First-principles data

crystal, symmetry, case, method, computed minimum direct band gap [eV]
TlAgCdS2, P2/c, on the lattice of KAgCdS2, HSE06 hybrid DFT, 2.909
C14H12N2S4, P-1, at 2 GPa, HSE06+D3(BJ), 1.659